First-principles data

tetragonal Ba3 Cu2 O5 Sc2 Se2 [I4/mmm, #139], with the lattice vectors of Ba3Sc2Cu2O5S2 | PBEsol (remark: without LO-TO splitting) | top optical phonon 733 cm-1
tetragonal Cs1 Li1 Te1 [P4/nmm, #129] | MACE-MPA-0 (machine-learned potential) (remark: without LO-TO splitting) | top optical phonon 285 cm-1